DFT results

| compound | system | theory | remark | result |
|---|---|---|---|---|
| amorphous HfO2 with 6.7 OH per nm² | C atom (in CO2; bonded to 2 O, and to O of the surface) of reacted CO2 (turned into CHO3 (with OH from the slab, on Hf)), coverage 0.84 per nm² | r2SCAN+rVV10 | one small patch, and a learned potential made the glass; other products may be lower | min. C-O bond distance 1.23 angstrom; d_max(C–O) 1.30 angstrom; r(C_ads–O_surf) 1.32 angstrom; Δz above the uppermost heavy atom of the adsorbate-free surface -0.3 angstrom |
| adsorbate-free Ir(111) | C atom (bonded to 2 O and C) of intact adsorbed acetic acid, adsorption density 0.98 nm⁻² | r2SCAN+rVV10 | - | min. C-O bond distance 1.24 angstrom; d_max(C–O) 1.30 angstrom; bond length d(C-C) 1.49 angstrom; Δz above the uppermost heavy atom of the adsorbate-free surface 3.1 angstrom |
| amorphous SiO2 with 2.1 OSiMe3 and 2.1 OH per nm² | C atom (in C2H4O2; bonded to 2 O and C, and to C of the surface) of reacted acetic acid (turned into C3H7O2 (with CH3 from the slab, on Si)), adsorption density 0.69 nm⁻² | r2SCAN+rVV10 | one small patch, and a learned potential made the glass; the surface is metastable, as it has a lower form; other products may be lower | min. C-O bond distance 1.41 angstrom; d_max(C–O) 1.43 angstrom; bond length d(C-C) 1.52 angstrom; C–C(surface) bond distance 1.52 angstrom; Δz above the uppermost heavy atom of the adsorbate-free surface 0.0 angstrom |
| distorted cubic TaN(100) without adsorbates | C atom (bonded to 2 O and C, and to N of the surface) of intact adsorbed acetic acid, adsorption density 0.65 nm⁻² | r2SCAN+rVV10 | the thin slab distorts; the surface is metastable, as it has a lower form; at best metastable, as a reacted form is lower | min. C-O bond distance 1.34 angstrom; d_max(C–O) 1.56 angstrom; bond length d(C-C) 1.50 angstrom; r(C_ads–N_surf) 1.47 angstrom; Δz above the uppermost heavy atom of the adsorbate-free surface 1.6 angstrom |
| Si(100)-(2×1), with one F on each dimer atom | C atom (in C2H4O2; bonded to 2 O and C, and to Si of the surface) of reacted acetic acid (inserted into a surface Si-Si bond), coverage 0.85 per nm² | r2SCAN+rVV10 | other products may be lower | min. C-O bond distance 1.41 angstrom; d_max(C–O) 1.43 angstrom; bond length d(C-C) 1.51 angstrom; r(C_ads–Si_surf) 1.93 angstrom; Δz above the uppermost heavy atom of the adsorbate-free surface 0.0 angstrom |
| adsorbate-free Mo(110) | C atom (bonded to 2 O and C, and to Mo of the surface) of intact adsorbed acetic acid, adsorption density 0.89 nm⁻² | r2SCAN+rVV10 | - | min. C-O bond distance 1.43 angstrom; d_max(C–O) 1.45 angstrom; bond length d(C-C) 1.50 angstrom; r(C_ads–Mo_surf) 2.16 angstrom; Δz above the uppermost heavy atom of the adsorbate-free surface 2.1 angstrom |
| clean C54-TiSi₂(001) | C atom (bonded to 2 O and C, and to Si of the surface) of intact adsorbed EtCOOH, adsorption density 0.64 nm⁻² | r2SCAN+rVV10 | the thin slab distorts; the surface is metastable, as it has a lower form; a bond of the surface opens | min. C-O bond distance 1.42 angstrom; d_max(C–O) 1.48 angstrom; bond length d(C-C) 1.52 angstrom; r(C_ads–Si_surf) 1.99 angstrom; Δz above the uppermost heavy atom of the adsorbate-free surface 1.8 angstrom |
| hydroxyl-covered (0001) face of alpha-Al₂O₃ bearing 15.3 bridged OH groups per square nanometre | C atom (bonded to 2 O and C) of intact adsorbed CF3COOH, adsorption density 0.73 nm⁻² | r2SCAN+rVV10 | partly dissociated, with a bond stretched by over 18% | min. C-O bond distance 1.23 angstrom; d_max(C–O) 1.28 angstrom; bond length d(C-C) 1.55 angstrom; Δz above the uppermost heavy atom of the adsorbate-free surface 3.0 angstrom |
| gaseous pivalic acid (tBuCOOH) | C atom (bonded to 2 O and C), single molecule in vacuum | r2SCAN+rVV10 | - | min. C-O bond distance 1.20 angstrom; d_max(C–O) 1.36 angstrom; bond length d(C-C) 1.52 angstrom |
| AlN(0001) slab with a mixed top termination of 75% Al–NH₂ and 25% Al–NH₃ | C atom (in C2H3O2, which has no bond to the surface; bonded to 2 O and C) of reacted acetic acid (split into C2H3O2 (with no bond to the surface) and H (on N)), adsorption density 1.00 nm⁻² | r2SCAN+rVV10 | the slab has an unscreened polarization field; other products may be lower | min. C-O bond distance 1.25 angstrom; d_max(C–O) 1.28 angstrom; bond length d(C-C) 1.51 angstrom; Δz above the uppermost heavy atom of the adsorbate-free surface 2.8 angstrom |